Simulation summary

formula & symmetry & system & method & work function [eV] \\
\hline
CaLaGa$_{4}$ & P6/mmm, No. 191 & (0001) surface plane & r²SCAN+rVV10 & 2.03 \\
Sc$_{6}$O$_{5}$N & C2/m, No. 12 & (11$\bar{1}$) surface plane & DFT-r2SCAN & 3.17 \\
Fe$_{9}$Sn & P4/m, No. 83 & (210) surface plane & DFT-r2SCAN & 4.39 \\
CaPt$_{2}$Si$_{2}$ & I4/mmm, No. 139 & (103) surface plane & DFT-r2SCAN & 3.98 \\
Y$_{4}$N$_{3}$S & R$\bar{3}$m, No. 166 & (01$\bar{1}$8) surface plane & r²SCAN+rVV10 & 1.91 \\
SnBi$_{2}$Sb$_{2}$ & R$\bar{3}$m, No. 166 & (01$\bar{1}$5) surface plane & r²SCAN+rVV10 & 4.21 \\
Tc$_{5}$Si$_{3}$ & P6$_{3}$/mcm, No. 193 & (10$\bar{1}$1) surface plane & DFT-r2SCAN & 4.63 \\
ordered Sr$_{0.5}$Ca$_{0.5}$Ga$_{2}$ & P6/mmm, No. 191 & (0001) surface plane & DFT-r2SCAN & 1.73 \\
rock-salt InTe & - & (311) surface plane & DFT-r2SCAN & 4.47 \\
La$_{4}$As$_{3}$ & I4/mmm, No. 139 & (112) surface plane & r²SCAN+rVV10 & 3.02 \\
Re$_{2}$B$_{3}$ & R$\bar{3}$m, No. 166 & (10$\bar{1}$7) surface plane & r²SCAN+rVV10 & 5.27 \\
ZrNb$_{7}$ & P4/mmm, No. 123 & (110) surface plane & DFT-r2SCAN & 4.48 \\